Calculated properties

reaction MoO2(acac)2* → MoO(acac)2* + O* on Mo(110) precovered with 3.4 C2H5 per nm², 1.75 nm² cell, acac: acetylacetonate by harmonic transition-state theory on optB88-vdW//rev-vdW-DF2 (remark: the same calculation in rev-vdW-DF2 missed its lab check on clean surfaces' barriers; may be too fast, as any rise to the separated fragments isn't counted) => log10 of the forward rate constant in s⁻¹ (200 °C) 6.0, log10 of the forward rate constant in s⁻¹ (300 °C) 7.2, log10 of the forward rate constant in s⁻¹ (400 °C) 8.1, log10 of the reaction probability per collision from the gas (300 °C, if the layer doesn't block it) 0.0
diamond cubic Si (#227), sulfur-nickel pair (S_Si–Ni_i), net magnetization 0 μB (q = +2), 1 μB (q = +1) by DD-r2SCAN (remark: such values missed their lab check) => emission width at 0 K (electron capture at charge +2) 0.08 eV, emission width at 0 K (hole capture at charge +1) 0.11 eV